Simulation summary

pristine (101) facet of anatase TiO2, N atom (in C6H14N; bonded to 2 C, and to Ti of the surface) of the adsorbed product of the step SiH3* → SiH2* + H* (earlier: SiH3(NiPr2) dissociates at its bond to NiPr2), coverage = 0.86/nm2
functional: r2SCAN ΔSCF on r2SCAN+rVV10 geometries
remark: its lab check passed, but had no case like this; the product may have lower forms
binding energy E_b of the nitrogen 1s level with respect to the vacuum level of the surface without adsorbates (calibrated to one measured line): 402.64 eV

(01-12) GaF3 with one additional GaF3 unit, added Ga atom (originally bonded to 6 F) carrying 2 NH3, periodic surface cell, 2.01 nm² in area
functional: r2SCAN+rVV10
remark: a state may be metastable
atoms-in-molecules (AIM) Bader charge of Ga: 2.04 e
combined Bader charge of the ligands: 0.39 e
Δz(Ga), outward positive: 0.58 Å
shortest bond length between the Ga atom and the surface: 1.96 Å
no. of Ga-surface bonds left: 2

rocksalt Al0.75Sc0.25N co-doped with 2.08% Be on the cation sublattice and 2.08% O on the anion sublattice, σ = 0, single SQS configuration, Al35Sc12BeN47O
functional: r2SCAN+rVV10
cell volume normalized per cation site: 18.12 Å^3

h-BN (P63/mmc), Si on B's site next to a vacancy of N, at the measured lattice, charge -2, atom: B with 2 N at 1.43 to 1.48 Å and 1 Si at 1.94 Å, 1.9 Å from the defect
functional: r2SCAN ΔSCF
remark: such values missed their lab check, which had only other elements
B 1s core-level shift relative to the perfect crystal: -4.14 eV
initial-state component of the boron 1s XPS chemical shift, referenced to the defect-free host: -3.27 eV
final-state contribution to the B 1s core-level shift relative to the perfect crystal: -0.87 eV

In-Ga-Zn oxide (amorphous, 3:1:1 metal atomic ratio), In atom (bonded to 5 O; to 6 O without the defect; 2.76 Å from the defect) at an O vacancy (charge +2; the missing O was bonded to 4 In; nearest metals In at 2.2 Å, In at 2.4 Å, In at 2.5 Å, In at 2.8 Å and Zn at 3.3 Å)
functional: DFT-r2SCAN
remark: not checked against measurements; a learned potential made the glass; includes a lasting rearrangement of the glass; without the cell's charged background, about 0.2 eV higher per unit of positive charge; with the core hole its sign may differ
In 1s XPS binding energy shift (initial-state approximation) referenced to the mean of all In sites in the defect-free film: 0.31 eV
defect-induced initial-state shift in the In 1s binding energy of the same atom: 0.13 eV

aluminum nitride (AlN), N(i)-B(Al), charge -1, Cs symmetry, atom: the defect's N, with 1 B, 1 N and 3 Al as neighbours
functional: DFT-r2SCAN
Einstein frequency along the stiffest axis (all other atoms fixed): 943 cm⁻¹
second-highest vibrational wavenumber from the single-atom partial Hessian (all other atoms frozen): 756 cm⁻¹
Einstein wavenumber along the softest principal axis (all other atoms fixed): 336 cm⁻¹

lone Cu adatom on biaxially stretched single-layer WS2 (1.5% tensile strain)
functional: transition-state theory on PBEsol with r2SCAN+rVV10's prefactor
remark: the same calculation in r2SCAN+rVV10 missed its lab check on barriers
rate constant k_hop(25 °C) per path, easiest direction: 4.8e+07 s⁻¹
rate constant k_hop(100 °C) per path, easiest direction: 4.8e+08 s⁻¹
rate constant k_hop(250 °C) per path, easiest direction: 6.5e+09 s⁻¹
rate constant k_hop(400 °C) per path, easiest direction: 2.8e+10 s⁻¹

amorphous Al2O3 on amorphous InGa3Zn2O8, Al atom (bonded to 4 O at 1.73 to 1.80 Å; 3.4 Å from the defect's centre; 2.3 Å into the amorphous Al2O3 from the interface) at an O vacancy (charge +2; 1.2 Å into the amorphous Al2O3 from the interface) in a stack
functional: r2SCAN ΔSCF on HSE06 geometries
remark: atoms' shifts narrowly missed their lab check; one small model of the interface; includes a wider rearrangement of the stack; atoms move off their sites; the frozen core made Al's shifts 12% off in test molecules
Al 2p chemical shift from the average binding energy in the bulk-like region of the amorphous Al2O3 in the absence of the defect: 0.16 eV